DFT results

* cubic Y<sub>2</sub>Sc<sub>6</sub>O (space group Fm-3m): WC DOS near E<sub>F</sub> (about ±0.2 eV) 1.457 states/eV per atom
* monoclinic SnGeSi (space group C2/m): GGA-PBEsol DOS near E<sub>F</sub> (about ±0.2 eV) 0.034 states/eV per atom
* hexagonal Hf<sub>2</sub>S (space group P6<sub>3</sub>/mmc), +1.5% (0001) biaxial strain, out-of-plane dimension fixed: rSCAN DOS near E<sub>F</sub> (about ±0.2 eV) 0.398 states/eV per atom, strain energy per atom 7.180 meV/atom, mean in-plane stress (negative in compression) 4.343 GPa
* tetragonal LaMo<sub>2</sub>Si<sub>2</sub>N (space group I4/mmm): HISS DOS near E<sub>F</sub> (about ±0.2 eV) 0.152 states/eV per atom